Computed values

HSE06@PBE run on CdGa2Se4 in No. 82, at the lattice parameters of CdGa2S4 finished: calculated smallest valence-to-conduction band gap at the same k-point = 2.432 eV; vs lab value: unstrained CdGa2Se4 (I-4): smallest direct gap = 2.5 eV (photoconductivity)
GGA-PBEsol run on Al3Ga3NP5 in No. 8, +3% strain applied along the [010] axis (remark: doubtful: the gap is so narrow that the bands may be crossed or inverted) finished: calculated smallest valence-to-conduction band gap at the same k-point = 0.059 eV